We ran r2SCAN+DMFT at 600 K on Mg$_{7}$NiO$_{8}$ [P4/mmm, #123] and found that its share of the density of states projected onto magnetic ions at the poorer gap edge in dynamical mean-field theory (0 if there is no gap or a wide band sets it) is 47 %.

We ran r2SCAN+U on 2H-YCuO$_{2}$ and found that its magnetization M is 0.00 μB per atom.

We ran DFT (r2SCAN) on Zr$_{7}$B$_{8}$N$_{3}$ [P$\bar{3}$m1, #164] and found that its G-modulus is 209.1 GPa and its modulus of elasticity in tension is 490 GPa.

When NiAl$_{2}$GeO$_{6}$ [R3, #146] is calculated with r2SCAN+U, the heat of formation is -2.49 eV/atom.

When Au$_{2}$Ga$_{3}$Al [C222$_{1}$, #20] is calculated with DFT (r2SCAN), the mean atomic volume is 17.9 Å^3/atom.

We ran r2SCAN+rVV10 on Bi$_{2}$VTe$_{5}$ [P$\bar{3}$m1, #164] and found that its calculated lowest direct bandgap is 0.36 eV.

We ran DFT (r2SCAN) on the (2$\bar{1}$$\bar{1}$3) facet of MgOs$_{2}$O$_{6}$ [R3, #146] (remark: may be polar) and found that its E$_{surf}$ is 1.42 J/m2.

We ran DFT (r2SCAN) on Bi$_{3}$TcO$_{7}$ [P2$_{1}$, #4] and found that its heat of formation is -1.38 eV/atom.